Simulation summary

Compound; Symmetry; Theory; Result
KAuSe₂; No. 127; r2SCAN+rVV10; net magnetization 0.0 μB/atom
MgTi₅As₂O₁₆; No. 65; r2SCAN with independent particles and HSE06's gap; "high-frequency dielectric constant ε∞ in the independent-particle approximation 5.11; Abbe number (νd) 19.6; polarization-dependent absorption edge shift 0.19 eV; absorption coefficient at 589 nm 0.00 per μm"
YPtAl; No. 189; r2SCAN; atomic volume 20 Å³/atom
Rb₂Au₃Sb; No. 160; PBE; E_f -0.3 eV/atom